We ran DFT-r2SCAN on Fe4AlB6 (Cmmm) (element: Al) and found that its work function of the most stable termination of the lowest-energy surface is 4.77 eV and its exposed Al fraction on the most stable surface (top view) is 11 %.